We ran r²SCAN on Sc₂Co₃Al₉ in #15 and found that its volumetric mass density is 4.13 g/cm³, its formation energy ΔEcp relative to the most competing phases is -32 meV/atom, its cohesive energy per atom is 4.43 eV/atom and its electronic density of states at the Fermi level N(EF) is 0.42 per eV per atom.

When Pt10As3Te17 in Cm is calculated with r²SCAN, the volumetric mass density is 9.64 g/cm³, the formation energy ΔEcp relative to the most competing phases is 45 meV/atom, the cohesive energy per atom is 3.88 eV/atom and the electronic density of states at the Fermi level N(EF) is 0.21 per eV per atom.

When NiRu4Cu3H2 in P3m1 is calculated with r²SCAN, the volumetric mass density is 10.18 g/cm³, the formation energy ΔEcp relative to the most competing phases is 102 meV/atom, the cohesive energy per atom is 4.52 eV/atom and the electronic density of states at the Fermi level N(EF) is 0.64 per eV per atom.

When KNa₃Pd₁₀P₂₀ in #2 is calculated with r²SCAN, the volumetric mass density is 5.02 g/cm³, the formation energy ΔEcp relative to the most competing phases is 36 meV/atom and the cohesive energy per atom is 3.81 eV/atom.

We ran GGA-PBEsol on Zr7TiNi8CAs7 in Pm and found that its volumetric mass density is 8.15 g/cm³, its formation energy ΔEcp relative to the most competing phases is 76 meV/atom and its electronic density of states at the Fermi level N(EF) is 0.49 per eV per atom.

When SnMoO₄ in #198 is calculated with r²SCAN, the volumetric mass density is 4.70 g/cm³, the formation energy ΔEcp relative to the most competing phases is 98 meV/atom and the cohesive energy per atom is 5.27 eV/atom.

When HfTa₂Nb₂W₁₂Os₂ in #166 is calculated with r²SCAN, the volumetric mass density is 17.77 g/cm³, the formation energy ΔEcp relative to the most competing phases is 18 meV/atom, the cohesive energy per atom is 7.91 eV/atom and the electronic density of states at the Fermi level N(EF) is 0.31 per eV per atom.

We ran optB86b-vdW on LaY₂O₃(OH)Se in #166 and found that its volumetric mass density is 5.44 g/cm³.

When LiSrAs in #187 is calculated with r²SCAN, the volumetric mass density is 3.89 g/cm³, the formation energy ΔEcp relative to the most competing phases is 91 meV/atom and the cohesive energy per atom is 3.20 eV/atom.

We ran r²SCAN on LiNbN2 in I-42d and found that its volumetric mass density is 4.05 g/cm³ and its cohesive energy per atom is 5.44 eV/atom.

When CsGaAl2Sb2Se2 in I-4m2 is calculated with r2SCAN+rVV10, the volumetric mass density is 4.65 g/cm³, the formation energy ΔEcp relative to the most competing phases is 93 meV/atom and the cohesive energy per atom is 3.49 eV/atom.

When SrLa2Ge2Si in Cmcm is calculated with r²SCAN, the volumetric mass density is 5.50 g/cm³, the formation energy ΔEcp relative to the most competing phases is 54 meV/atom, the cohesive energy per atom is 4.48 eV/atom and the electronic density of states at the Fermi level N(EF) is 0.52 per eV per atom.

When Pd₆SiSb in #26 is calculated with r²SCAN, the volumetric mass density is 10.32 g/cm³, the formation energy ΔEcp relative to the most competing phases is 56 meV/atom, the cohesive energy per atom is 4.44 eV/atom and the electronic density of states at the Fermi level N(EF) is 0.37 per eV per atom.

When ZrAl₈C₇ in #166 is calculated with r²SCAN, the volumetric mass density is 3.48 g/cm³, the formation energy ΔEcp relative to the most competing phases is 11 meV/atom, the cohesive energy per atom is 5.80 eV/atom and the electronic density of states at the Fermi level N(EF) is 0.06 per eV per atom.

When Zr₃As in #63 is calculated with r²SCAN, the volumetric mass density is 6.90 g/cm³, the formation energy ΔEcp relative to the most competing phases is 25 meV/atom, the cohesive energy per atom is 5.79 eV/atom and the electronic density of states at the Fermi level N(EF) is 0.72 per eV per atom.

When NiTi₃O₈ in #65 is calculated with r2SCAN+U, the volumetric mass density is 4.56 g/cm³ and the formation energy ΔEcp relative to the most competing phases is 110 meV/atom.